When WSe2 (6 layers) in stacking configuration AbA→BcB→CaC→AbA→BcB→AbA (stacking listed bottom to top, anions in uppercase) is calculated with HSE06 on r2SCAN+rVV10 geometries (remark: not checked against measurements), the valence band maximum relative to the vacuum above (at Γ) is -5.232 eV, the share of the valence band maximum on layer 1 from the bottom is 0.00 %, the share of the valence band maximum on layer 2 from the bottom is 3 %, the share of the valence band maximum on layer 3 from the bottom is 14 %, the share of the valence band maximum on layer 4 from the bottom is 35 % and the share of the valence band maximum on layer 5 from the bottom is 38 %.